| formula | symmetry | method | remark | enthalpy of mixing ΔH_mix from the C2 end members Ag2Ga2STe3 and Ag2Al2STe3 [meV per atom] |
|---|---|---|---|---|
| GaAlAg2STe3 | P1, #1 | WC | doubtful: it includes the strain energy of another functional's geometry | 0.382 |